{"formula": "MgPdGa", "case": "(10-10) film, about 8 Å thick (on the ordered crystal's own axes), with Al for the outermost Ga", "xc": "r²SCAN", "electron work function [eV]": 4.30}